DFT results

β-Si₃N₄(10-10) bearing 4.5 NH₂ and 4.5 NH per nm², following the adsorption of 0.8 HCl per nm², surface unit cell of 1.32 nm² | r2SCAN+rVV10 (remark: from a provisional projection) | ICOHP(H-N), mean for added H bonded to 1 N -8.52 eV | mean ICOBI per H–N bond, added H with 1 N neighbors 0.77
initially bare NbN(100), after adsorbing 20.6 H per nm², 0.78 nm² cell | r2SCAN+rVV10 (remark: a rebuilt layer, which a real surface needn't reach; from a provisional projection) | ICOHP(H-N), mean for added H bonded to 1 N -8.84 eV | mean ICOBI per H–N bond, added H with 1 N neighbors 0.85